HSE06 on r2SCAN geometries gives an O atom (neighbours Zn at 1.92 Å (which has 3 O), Zn at 1.96 Å (4 O), Zn at 2.03 Å (4 O), Zn at 2.06 Å (5 O); 2.75 Å from the defect) at an O vacancy (charge +2; the missing O was bonded to 1 In and 3 Zn; nearest metals In at 2.3 Å, Zn at 2.4 Å, Zn at 2.5 Å, Zn at 2.7 Å and Zn at 3.3 Å) in amorphous In-Zn oxide (In:Zn = 1:2) (remark: such values missed their lab check; a learned potential made the glass) a quadrupole coupling C_Q of ¹⁷O of 3.29 MHz and a field-gradient asymmetry η of 0.13.
ωB97M-V//r2SCAN+rVV10 gives the reaction Cl* + SiH3Me → H* + SiH2MeCl (SiH3Me = methylsilane) on Si₀.₅Ge₀.₅(100)-(2×1):Cl (1 Cl per dimer atom) (1.22 nm² surface unit cell) (remark: r2SCAN+rVV10 missed its lab check on barriers; one random arrangement of the alloy) an activation barrier (from the adsorbed state) of 1.23 eV and a transition-state energy (relative to the separated reactants) of 1.01 eV.
DFT-PBEsol predicts that (0001) cleavage with N occupying interstitial sites on the fracture plane in Co (No. 194) (4.78 N atoms/nm² (1 per 4 primitive in-plane cells), charge-neutral supercell, cleavage plane between atomic layers 1.98 Å apart, N in the crystal prior to cleavage) has a Bader charge of N of -1.12 e, a shortest N-Co distance of 1.824 Å, a magnetic moment of N of 0.01 μB and an expansion normal to the sheet of 0.19 Å.
RPBE predicts that the clean Al(111) surface with adsorbed methanol (coverage 0.91 × 10¹⁴ cm⁻², molecular state) (remark: the same calculation in r2SCAN+rVV10 missed its lab check) has an adsorption energy (negative if bound) of -0.11 eV.
ωB97M-V/SMD//B3LYP-D4 predicts that HF-induced Si–Si bond scission in the silicon model cluster SiH₂(SiH₃)–SiH₃ in the aqueous phase (no further explicit waters, etchant at 1 mol/L, direct path with no adduct) (remark: this method missed its lab check; the change with temperature is unreliable) has a Gibbs energy barrier at 80 °C (largest rise from the reactants or any minimum reached first) of 193.5 kJ/mol and a log10 of the Eyring rate per bond in s⁻¹ (80 °C, 1 mol/L of etchant) of -15.8.
LAK ΔSCF on r2SCAN geometries predicts that an O atom (of a hydroxyl; neighbours Ga at 1.90 Å (which has 4 O), Ga at 1.91 Å (5 O); H at 1.014 Å; 1.01 Å from the defect) at an O vacancy holding two H (charge +2; as one H on metal and a hydroxyl; the missing O was bonded to 4 Ga; nearest metals Ga at 1.8 Å, Ga at 2.1 Å, Ga at 2.2 Å, Ga at 2.4 Å and Ga at 3.3 Å) in amorphous Ga2O3 (remark: a learned potential made the glass; without the cell's charged background, about 0.2 eV higher per unit of positive charge) has a core-level O 1s binding-energy shift (relative to its element's mean in the defect-free film) of 1.73 eV.
PBEsol + transition-state theory with r2SCAN vibrations predicts that Al3 Ni5 (No. 65) (0.2 atomic percent excess aluminum, in the setting with a shorter than b) (remark: the same calculation in r2SCAN missed its lab check on diffusion in compounds; a lower path may exist) has a Arrhenius activation energy at 300 °C of the net-transport (not tracer) diffusivity of whole formula units (along a) of 3.04 eV, a log10 of the net-transport (not tracer) diffusivity of whole formula units in cm²/s at 100 °C (along a) of -43.8, a log10 of the net-transport (not tracer) diffusivity of whole formula units in cm²/s at 300 °C (along a) of -29.5 and a log10 of the net-transport (not tracer) diffusivity of whole formula units in cm²/s at 400 °C (along a) of -25.5.
ωB97M-V//ωB97X-D3(BJ) predicts that the gas-phase dissociation SiMe3(NEtMe)⁺ → SiMe2(NEtMe)⁺ + CH3 (remark: not checked against measurements) has a dissociation energy at 0 K of 1.75 eV.
HSE06 on r2SCAN+rVV10 geometries predicts that an unsupported 6-cation-layer (010) slab cleaved from ferroelectric o-HfO₂ (Pca21) (polar c axis, 1 NH substituting for O per face in a 26 Å² surface cell) (remark: not checked against measurements; sensitive to the arrangement of H; the k-mesh can miss a band edge) has an electron affinity (from the bulk band edge, mean of both faces) of 1.57 eV.
ωB97M-V/SMD//B3LYP-D4 predicts that HF-mediated Si–N bond breaking with H₃O⁺ participation in the Si(NHSiH₃)₂F-NHSiH₃ cluster model of SiN_x in aqueous media (3 additional explicit water molecules, 1 M preassociated etchant, associative pathway) (remark: this method missed its lab check) has an electronic energy of the sixth transition state relative to the separated reactants (Si-N breaks) of -123.1 kJ/mol and an electronic energy of the product complex relative to the separated reactants of -154.9 kJ/mol.
DFT-HSE06 predicts that a Hf atom (bonded to 6 O at 2.02 to 2.22 Å; 2.4 Å from the defect's centre; 1.5 Å into the monoclinic HfO2 from the interface) at an O vacancy (charge -1; spin moment 1 μB; 0.2 Å into the monoclinic HfO2 from the interface) in a stack of m-HfO₂(001) on a-SiO₂ (remark: one small model of the interface) has an intrinsic-atomic-orbital (IAO) charge of Hf (ground state) of 1.37 e.
CCSD(T)//ωB97X-D3(BJ) predicts that the gas-phase dissociative ionization e⁻ + TeMe(SMe) → Te(SMe)⁺ + CH3 + 2 e⁻ (remark: not checked against measurements; a ground state's spin is unsure) has a thermochemical threshold energy at 0 K of 10.33 eV.
r2SCAN+rVV10 predicts that SiMe3(OEt) adsorbed on α-cristobalite SiO2(101) with 2.4 OSiMe3 and 2.4 OH per nm² (coverage 0.61 × 10¹⁴ cm⁻², molecular state) (remark: distant slab atoms move, so it may depend on the cell's size; one of several forms of this termination) has a deformation energy of the surface of 0.34 eV, a deformation energy of the adsorbate of 0.05 eV, an interaction energy of the deformed adsorbate and surface of -1.00 eV and a nonlocal dispersion term of the adsorption energy of -0.57 eV.
DFT (LDA) predicts that Sc-doped polar orthorhombic (Pca2_1) Hf₀.₅Zr₀.₅O₂ with Sc on 6.25% of cation sites, compensating vacancies on 1.56% and uncompensated vacancies on 1.56% of the O sites (σ = 0, single SQS configuration, Hf₁₅Zr₁₅Sc₂O₆₂) (remark: not checked against measurements) has a mean static permittivity (at fixed strain) of 22.9, a mean optical permittivity of 5.57, a static permittivity along the long axis a (at fixed strain) of 20.1, a static permittivity along b (at fixed strain) of 24.2 and a static permittivity along the polar axis c (at fixed strain) of 24.2.
ωB97M-V//ωB97X-D3(BJ) gives the gas-phase dissociative ionization e⁻ + VO(NH2)2 → VO(NH2) + NH2⁺ + 2 e⁻ (remark: not checked against measurements; unsure, as CCSD(T) disagrees) a thermochemical threshold energy at 0 K of 15.06 eV.
LAK predicts that MoPt2-type WPt₂ (crystal structure from r²SCAN, cell edges a, b, c in order of increasing length) has a ballistic conductance per area (across the (001) plane) of 0.487 ×10¹⁵ S/m², a ballistic conductance per area (across the (100) plane) of 1.19 ×10¹⁵ S/m², a ballistic conductance per area (across the (010) plane) of 0.729 ×10¹⁵ S/m², a ballistic conductance per area (across the (110) plane) of 1.04 ×10¹⁵ S/m², a ballistic conductance per area (across the (101) plane) of 1.14 ×10¹⁵ S/m² and a ballistic conductance per area (across the (011) plane) of 0.689 ×10¹⁵ S/m².
DFT-r2SCAN predicts that O_i in a-In₂O₃ (site geometry at q = 0: peroxide, O(1)–In 2.13, 2.32 Å, O(2)–In 2.18, 2.20, 2.47 Å) (remark: a learned potential made the glass; not checked against measurements, and a related check on crystals missed; a single hole may be bound too weakly; one site in one model) has a transition level below conduction band (-1/-2) of 0.56 eV and a transition level above valence band (-1/-2) of 0.43 eV.
PBEsol + Boltzmann transport with a constant mean free path gives In1 Pb1 Rh3 S2 (No. 166) (r²SCAN geometry) (remark: the same calculation in r2SCAN missed its lab check; so anisotropic that a polycrystal's value can lie far from the mean) an apparent carrier density from the size of the mean Hall coefficient at 295 K of 0.707 ×10²² cm⁻³ and a Hall mobility at 295 K per nm of mean free path of 1.97 cm²/(V s).
r2SCAN molecular dynamics predicts that one impact of a neutral 25 eV Ar atom on initially bare Cu(111), after adding 9.1 Cl per nm² (incident along the normal, aimed at a point 0.1 Å from the middle of the widest gap between the top atoms, on a line that passes 0.09 Å from Cu 0.5 Å below the top and 1.39 Å from Cu 2.5 Å below the top, slab at 0 K, depths below the host's highest atom, negative above it) (remark: one trajectory, not a mean) has a depth of the projectile (at 1.2 fs) of -3.49 Å, a depth of the projectile (at 7.1 fs) of -2.84 Å, a depth of the projectile (at 13 fs) of -2.19 Å, a depth of the projectile (at 19 fs) of -1.54 Å, a depth of the projectile (at 25.5 fs) of -0.91 Å and a depth of the projectile (at 28.3 fs) of -0.75 Å.
scalar-relativistic r2SCAN gives a pair of neutral Y and Os atoms in vacuum (spin treatment: unrestricted, state: lowest found) a net number of unpaired spins (0.4 Å apart) of 3, a net number of unpaired spins (0.45 Å apart) of 1, a net number of unpaired spins (0.5 Å apart) of 1, a net number of unpaired spins (0.6 Å apart) of 1, a net number of unpaired spins (0.7 Å apart) of 1 and a net number of unpaired spins (0.8 Å apart) of 1.
transition-state theory on ωB97M-V//r2SCAN+rVV10 predicts that the reaction Cl* + H* → HCl(g) (recombinative desorption; both atoms leave one Ge atom) with both atoms from the first of two neighbouring top atoms that aren't dimerised (GeH-Cl and GeH-H) on Ge(001)-2×1:H (otherwise fully H-covered) at +1.5% in-plane strain (surface cell area 2.64 nm²) (remark: r2SCAN+rVV10 missed its lab check on barriers) has a log10 of the rate constant of crossing the barrier in s⁻¹ (300 °C) of -5.3, a log10 of the rate constant of crossing the barrier in s⁻¹ (400 °C) of -2.5 and a log10 of the rate constant of crossing the barrier in s⁻¹ (500 °C) of -0.3.
PBE0-D3(BJ)//ωB97X-D3(BJ) gives gaseous CH2FBr (name: bromofluoromethane) (remark: not checked against measurements) an adiabatic electron affinity (the anion is in loosely held pieces) of 0.66 eV and an anion vertical detachment energy (the anion is in loosely held pieces) of 3.47 eV.
LAK on r2SCAN geometries gives a Ga atom (bonded to 5 O at 1.88 to 1.96 Å) in amorphous InGaZnO4 (defect-free, quenched sample 1) (remark: such values missed their lab check; a learned potential made the glass) a quadrupole coupling C_Q of ⁷¹Ga of 19.8 MHz.
DD-r2SCAN predicts that Pt replacing Hf (Pt_Hf) in ordered Hf₀.₅Zr₀.₅O₂ (No. 7) (μ_tot(q = -5) = 1 μB, μ_tot(q = -6) = 0 μB) (remark: it has rearranged away from the named sites; one charge is never the lowest (negative U); an unsure charge correction; such barriers missed their lab check, and real ones can be far lower) has a classical capture barrier from the configuration-coordinate curves (electron capture at charge -5) of 0.09 eV and a Marcus capture barrier (electron capture at charge -5) of 0.09 eV.